{"compound": "Co3Pd5Ni2", "space_group": "P3m1", "system": "+1.5% [11-20] uniaxial strain", "method": "DFT-PBE", "net magnetic moment [μB per atom]": 0.84}
{"compound": "ordered Sn0.25Ge0.25Si0.5O2", "space_group": "C2", "system": "uniaxial strain ∥ [100]: +1.6%, transverse dimensions constant", "method": "PBE+D3(BJ)", "mean electron effective mass [electron masses]": 0.57}
{"compound": "Sc2GaN3", "space_group": "I4/mmm", "system": "-3.6% [001] uniaxial strain", "method": "DFT-PBE", "volume [Å³ per atom]": 11.0}
{"compound": "ordered Ba0.5Sr0.5CoF4", "space_group": "P21/m", "method": "DFT-r2SCAN", "net magnetic moment [μB per atom]": 0.00}
{"compound": "YScF6", "space_group": "P-3m1", "method": "mBJ", "remark": "doubtful", "hole mass (harmonic mean over directions) [m_e]": 3.140}
{"compound": "2H-copper indium oxide", "space_group": "P63/mmc", "system": "+1.6% isotropic strain within the (11-20) plane", "method": "DFT-HSE06", "calculated band gap [eV]": 1.37}
{"compound": "ScFe4Ag2In2", "space_group": "P63/mmc", "method": "DFT-PBE", "net magnetic moment [μB per atom]": 0.00}
{"compound": "fluorite-type mercuric fluoride", "method": "DFT (LDA)", "remark": "doubtful", "static dielectric constant": 10.5}
{"compound": "Ag2H2OSe", "space_group": "Pm", "method": "DFT (LDA)", "remark": "doubtful: it relaxed to a cell whose proportions differ from the given one's by over 8%; without LO-TO splitting", "highest zone-center phonon frequency [cm⁻¹]": 3388}
{"compound": "ordered In0.5Al0.5Sb", "space_group": "P3m1", "system": "-1% [11-20] uniaxial strain", "method": "DFT-r2SCAN", "mean transverse strain [%]": 0.244}
{"compound": "Sn5Ge7", "space_group": "C2", "system": "-1.5% biaxial strain in the (010) plane", "method": "MACE-MPA-0 (machine-learned potential)", "volume [Å³ per atom]": 25.4}
{"compound": "HfWN2", "space_group": "P-6", "system": "+2.4% isotropic strain within the (0001) plane", "method": "DFT-PBE", "lattice constant a [Å]": 5.380, "lattice constant c [Å]": 5.791, "density [g/cm³]": 13.40, "mean distance to the nearest neighbour [Å]": 2.129, "shortest distance from W to its first shell of neighbours [Å]": 2.047, "longest distance from W to its first shell of neighbours [Å]": 2.178}
{"compound": "TaNb5C6", "space_group": "P-6", "method": "DFT-PBEsol", "formation energy [eV per atom]": -0.13}
{"compound": "SnGe2S3", "space_group": "P-3m1", "method": "DFT-PBEsol", "remark": "without LO-TO splitting", "highest zone-center phonon frequency [cm⁻¹]": 248}
{"compound": "PbHgS2", "space_group": "P-4m2", "method": "DFT-r2SCAN", "mean electron effective mass [electron masses]": 0.28}
{"compound": "fresnoite-type V3Tl2O8", "method": "PBE+U", "formation energy [eV per atom]": -2.14}